Computed values

- trigonal F6 Ir1 Zn1 (P-31c): DFT-HSE06 maximum magnitude of the atomic-sphere moment μ(Ir) 0.55 μ_B
- CaSn3Se4 (Cmmm): r²SCAN+rVV10 avg. Bader vol. (Ca) 14.1 Å^3, avg. Bader vol. (Sn) 23.6 Å^3, avg. Bader vol. (Se) 32.5 Å^3
- InTiSn2Cl8 (P-1): r²SCAN+U+rVV10 conduction-band effective mass at 21° from [101] 1.7 m₀, conduction-band effective mass at 21° from [1−1−1] 2.1 m₀, conduction-band effective mass at 7° from [110] 17 m₀
- Rh5Zn4Sn (P4/mmm): DFT-r2SCAN interband contribution to ε2 at 0.5 eV 49, interband contribution to ε2 at 0.75 eV 32, interband contribution to ε2 at 1 eV 19, interband contribution to ε2 at 1.25 eV 18, interband contribution to ε2 at 1.5 eV 19, interband contribution to ε2 at 2 eV 17
- cubic elemental iron (Fd-3m): DFT-r2SCAN avg. Bader vol. (Fe) 12.3 Å^3
- triclinic C10H18CuN6S2 (P-1): r²SCAN+rVV10 μ_Cu 0.50 μ_B
- orthorhombic Rh6 Y5 Zr1 (Immm): DFT-r2SCAN incompressibility 124 GPa
- LaPd4Si12 (Im-3): DFT-r2SCAN shear modulus G 7.6 GPa, Young modulus 22.3 GPa, Poisson's ratio (μ) 0.47, crystallographic density Dx 5.10 g cm⁻³, bulk modulus B 125 GPa, universal anisotropy index A^U 5.9
- monoclinic Bi1 La2 Na1 O6 (P2_1/c): DFT-r2SCAN first-neighbor distance r(Bi–O) 2.09 Å, first-neighbor distance r(Na–O) 2.32 Å, first-neighbor distance r(La–O) 2.38 Å
- cubic As1 Pd7 (Fm-3m): DFT-r2SCAN first-neighbor distance r(Pd–As) 2.77 Å, nearest-neighbour spacing d(Pd–Pd) 2.77 Å
- trigonal As1 Cs1 K1 Na1 (P-3m1): r²SCAN+rVV10 Vzz(As) 0.31 ×10²¹ V/m², arsenic electric field gradient (EFG) asymmetry parameter 0.00, size of the As NMR quadrupolar coupling CQ 2.35 MHz, As NQR frequency ν_NQR (highest line) 1.17 MHz
- Zr2CuGeSi3 (Cmcm): DFT-r2SCAN R(450 nm) 53 %, R(550 nm) 54 %, R(633 nm) 54 %, R(650 nm) 54 %
- tetragonal Ag1 Zn8 (I4/mmm): DFT-r2SCAN real part of the relative permittivity at 633 nm -34, dielectric loss factor ε″ at 633 nm wavelength 12
- tetragonal Fe3 Ta1 V2 (P4/mmm): DFT-r2SCAN maximum ρλ over the transport axes 19.0 ×10⁻¹⁶ Ω m², transport spin polarization 50 %
- rhombohedral Ba4 H1 I1 N2 (R-3m): DFT-HSE06 theoretical VBM–CBM gap 2.0 eV
- trigonal C2 Cr6 N1 (P-31m): DFT-r2SCAN density of electronic states at εF 0.54 per eV per atom